Computed values

Compound  Space group  System  Method  Remark  ⁹¹Zr nuclear quadrupole coupling constant (NQCC) [MHz]
monoclinic ZrO2  -  gallium incorporated on the zirconium sublattice next to a vacant oxygen site, charge -2, spin 1/2, on the O site with 3 Zr at a mean 2.09 Å, about C1 symmetry, nucleus: Zr with 7 O at 2.05 to 2.28 Å, 3.38 Å from the atom with the most spin  r2SCAN on HSE06 geometries  not checked against measurements  -23.9
HfZrO4  Pc  nitrogen incorporated on the oxygen sublattice next to tungsten incorporated on the hafnium sublattice, polar orthorhombic phase, Hf and Zr in alternate (001) planes, charge -1, spin 1, on the O site with 2 Hf and 2 Zr at a mean 2.19 Å, about C1 symmetry, nucleus: Zr with 7 O at 2.04 to 2.25 Å, 3.44 Å from the atom with the most spin  DD-PBE0 on HSE06 geometries  not checked against measurements  18.4